Compound, Symmetry, Case, Theory, Result
Cr8 Cu3 S16 Sn1, #160, "(0001) face, Cr termination above Cu and, on the other side, Sn termination above 3 S", DFT (r2SCAN), surface energy γ̄ (mean of top and bottom surfaces) 0.92 J/m^2; average isotropic surface stress (positive = tensile) 0.6 N/m
BaCuAs, P63/mmc, "(0001) surface, ending in half a plane of Ba over CuAs", r2SCAN+rVV10, surface energy γ 1.06 J/m^2
Ba2 C6 Mg1 N6 O6, #148, "H_i defect, defect formation energy minimized over growth conditions", r2SCAN with HSE06 band edges, "defect formation energy ΔH_D,q (q = +1, E_F = E_V) -1.73 eV; defect formation energy ΔH_D,q (q = 0, E_F = E_V) 2.64 eV; defect formation energy ΔH_D,q (q = -1, E_F = E_V) 5.85 eV"
LaZn2PN4, I-42m, "(101) surface, ending in half a plane of La over N, from the bulk band edges", DFT (r2SCAN), EA 0.68 eV